DFT results

| formula | symmetry | system | functional | remark | E_f [eV] |
|---|---|---|---|---|---|
| Cs2PbF6 | P-3m1 | neutral Cs vacancy, 27-atom cell, from the pure elements | MACE-MPA-0 (machine-learned potential) | - | 5.64 |
| Zr3IrRh2Zn3 | P31m | neutral N interstitial, 27-atom cell, from the pure elements | r²SCAN+SOC | doubtful: it includes the strain energy of another functional's geometry | -1.31 |
| Ba2Ir2BGe2 | #12 | neutral Ge antisite on the B site, 28-site supercell, all Δμ = 0 relative to the elemental phases | r²SCAN | - | 0.81 |
| La2Zn5Al3 | #115 | neutral Al vacancy defect (5-fold site), 30-site supercell, all Δμ = 0 relative to the elemental phases | r²SCAN | - | 1.40 |
| Pb8Se3Te5 | #10 | neutral Te vacancy defect (site 1 of 3), 32-site supercell, all Δμ = 0 relative to the elemental phases | HSE06 | doubtful: it includes the strain energy of another functional's geometry | 2.37 |
| Hg2SiTe4 | #121 | neutral Hg antisite on the Si site, 35-site supercell, all Δμ = 0 relative to the elemental phases | PBEsol | - | 1.03 |
| PdZn7 | Fm-3m | neutral Pd-on-Zn antisite (next to 2 Pd and 10 Zn), 32-atom cell, Pd-rich | r²SCAN+rVV10 | doubtful | -1.61 |
| Ni3CuAl4 | #47 | neutral Ni antisite on the Cu site, 32-site supercell, all Δμ = 0 relative to the elemental phases | r²SCAN | - | -0.86 |
| HfNb5C3N3 | #156 | neutral C antisite on the N site (site 2 of 3), 48-site supercell, all Δμ = 0 relative to the elemental phases | LAK | doubtful: it includes the strain energy of another functional's geometry | 1.41 |
| Ag5In3 | P3m1 | neutral Ag vacancy (site 1 of 5), 32-atom cell, Ag-rich | HSE06 | doubtful: it includes the strain energy of another functional's geometry | 0.56 |
| Mg2CdZnO4 | #123 | neutral Mg vacancy defect (site 2 of 2), 32-site supercell, all Δμ = 0 relative to the elemental phases | r²SCAN | - | 7.46 |
| Si5C | #164 | neutral Si vacancy defect (site 2 of 5), 36-atom simulation cell, Si-rich chemical potentials | HSE06 | doubtful: it includes the strain energy of another functional's geometry | 2.70 |
| Cd5Zn3Se8 | #156 | neutral Cd antisite on the Zn site (site 3 of 3), 48-site supercell, all Δμ = 0 relative to the elemental phases | MACE-MPA-0 (machine-learned potential) | - | 0.03 |
| tetragonal SrNbO3 | - | neutral H in an interstitial position, 30-site supercell, all Δμ = 0 relative to the elemental phases | r²SCAN | - | 1.10 |
| Y3Rh2AgIn3 | #157 | neutral Rh antisite on the Y site, 27-site supercell, all Δμ = 0 relative to the elemental phases | HSE06 | doubtful: it includes the strain energy of another functional's geometry | 2.06 |
| TaW3S7Se | #8 | neutral S vacancy defect (site 2 of 7), 24-site supercell, all Δμ = 0 relative to the elemental phases | rVV10 | - | 3.51 |